According to r²SCAN, Ca$_2$MgIr$_2$ (Immm) has a formation energy from the elements of -0.4 eV atom⁻¹. According to r²SCAN, Pd$_6$Pt$_2$Ge (P$\bar{1}$) has a ρλ along the worst axis of 13.0 ×10⁻¹⁶ Ω m².